Calculated properties

Formula; Space group; Case; Theory; V/N [Å3/atom]
Xe; Im-3m; -; r2SCAN+D3(BJ); 62.7
tetragonal PbGeAs₂; P4̄m2, no. 115; -; GGA-PBEsol; 28.9
cubic Fe₁₅Mn; Pm3̄m, no. 221; -; GGA-PBEsol; 10.8
monoclinic InZnGeAs₃; Cm, no. 8; (001)-plane biaxial strain: +3%; GGA-PBEsol; 25.1